r2SCAN+rVV10 run on Tl2GeTe2 (R-3m, no. 166) finished: magnetic moment = 0.00 μB/atom
r2SCAN+rVV10 run on Na2AuBi (Cmme, no. 67) finished: magnetic moment = 0.00 μB/atom
r²SCAN run on Ti3Co2In3 (P-62m) finished: magnetic moment = 0.00 μB/atom
r²SCAN run on TiCoBe3 (P4/mmm) finished: magnetic moment = 0.00 μB/atom
GGA-PBE run on μ-Nb6Co7 (R-3m) finished: magnetic moment = 0.00 μB/atom
HSE run on Cs2GeF6 (Fm-3m) finished: magnetic moment = 0.00 μB/atom
r²SCAN run on Lu2ScGe2 (P4/mbm, no. 127) finished: magnetic moment = 0.09 μB/atom
GGA-PBE run on Tl2VI4 (Pbam, no. 55) finished: magnetic moment = 0.43 μB/atom